Simulation summary

Formula & Symmetry & System & Method & Energy of formation [eV per atom] & experimental value \\
\hline
Sr2ScTaO6 & R-3, #148 & - & r2SCAN & -3.5 & - \\
NiAs-type VP & P63/mmc & started as NiAs type & RPA@r2SCAN & -0.8 & formation enthalpy -255.2 kJ/mol (298 K, relative to red phosphorus) \\